{"formula": "bare TiN(100)", "case": "reaction OctPO3H2 → C8H18O3P* + H* (by O-H scission, with the H going to the surface's N; OctPO3H2 = octylphosphonic acid), 1.78 nm² cell", "xc": "r2SCAN+rVV10", "remark": "not checked against measurements", "ΔEr for forming the adsorbed products from the non-interacting reactants [eV]": -3.02}
{"formula": "Ti single atom on free-standing 1L 1H-MoS2 with three S column vacancies about one ring", "xc": "HSE06+rVV10 on r2SCAN+rVV10 geometries", "remark": "not checked against measurements; assumes that the spin changes freely; leaving the opening costs more", "out-of-plane migration barrier through the layer from the landing site [eV]": 1.74}
{"formula": "gas-phase reaction Si5H12 + HF → Si(SiH3)3F + SiH4", "xc": "PBE0-D3(BJ)", "transition-state imaginary wavenumber (magnitude) [cm-1]": 1105, "dTS(F-H), breaking bond [Å]": 1.257, "d‡(Si···Si), breaking bond [Å]": 2.612, "internuclear distance of the partially formed Si-H bond in the activated complex [Å]": 1.752, "internuclear distance of the partially formed Si-F bond in the activated complex [Å]": 2.020}
{"formula": "amorphous Al2O3 with 7.2 OH per nm², carrying the product of O-H* + Mo(NtBu)2(NMe2)2 → O-Mo(NtBu)2(NMe2)* + HNMe2", "case": "H2 adsorbed, 2.22 nm² cell", "xc": "transition-state theory on HSE06-D3(BJ)//r2SCAN+rVV10", "remark": "not checked against measurements; one patch of a glass that a learned potential made; the precursor's own reaction is doubtful; the slab has a lower form", "log10 k_des (k_des in s⁻¹) for desorption of the intact molecule at 150 °C": 12.9, "log10 k_des (k_des in s⁻¹) for desorption of the intact molecule at 250 °C": 12.9, "log10 k_des (k_des in s⁻¹) for desorption of the intact molecule at 350 °C": 12.9, "log10 k_des (k_des in s⁻¹) for desorption of the intact molecule at 450 °C": 12.9}
{"formula": "bare Ru(0001)", "case": "reaction Ru(dmbd)(CO)3 → Ru(dmbd)(CO)2* + CO* (Ru(dmbd)(CO)3 = tricarbonyl(2,3-dimethylbutadiene)ruthenium) at a full inhibitor layer of trimethoxy(propyl)silane (bound by Si(nPr)(OMe)3 → SiC6H15O3* + ½ H2; 1.9 per nm²), 1.57 nm² cell", "xc": "optB88-vdW//r2SCAN+rVV10", "remark": "not checked against measurements; the inhibitors move aside, over an unknown barrier", "ΔEr for forming the adsorbed products from the non-interacting reactants [eV]": -0.75}
{"formula": "free-standing (111) slab of cubic (Fm-3m) HfO2 with 2 cation layers", "case": "bare", "xc": "HSE06 on r2SCAN+rVV10 geometries", "remark": "not checked against measurements", "surface energy (mean of both faces) [J m⁻²]": 0.95, "energy with respect to the bulk monoclinic (P21/c) phase [meV per cation]": 888.2, "parent-crystal ΔE vs. bulk monoclinic (P21/c) [meV per cation]": 237.2, "abs(E_vac(top face) − E_vac(bottom face)) [eV]": 0.00}
{"formula": "tetragonal SrTiO3", "sg": "I4/mcm", "case": "Cu on Ti's site, charge -2, spin 1/2, about C1 symmetry, nucleus: O with 2 Ti at 1.93 to 2.03 Å and 2 Sr at 2.67 to 2.69 Å, 5.86 Å from the atom with the most spin", "xc": "r2SCAN on HSE06 geometries", "remark": "some of the distortion may be the host's own", "e²qQ/h for ¹⁷O [MHz]": -1.03, "∫(ρ↑ − ρ↓) dV over the atom's Voronoi cell [electrons]": 0.005}
{"formula": "D1a WNi4", "case": "r2SCAN structure", "xc": "r2SCAN+SOC + Boltzmann transport with a constant mean free path", "remark": "not checked against measurements", "three-axis average of the transverse orbital MR at a field-mean free path product of 100 T nm [%]": 0.70, "three-axis average of the transverse orbital MR at a field-mean free path product of 1000 T nm [%]": 24, "relative resistivity change from orbital motion in a longitudinal magnetic field, averaged over three axes at Bℓ = 100 T nm [%]": 0.39, "relative resistivity change from orbital motion in a longitudinal magnetic field, averaged over three axes at Bℓ = 1000 T nm [%]": 16}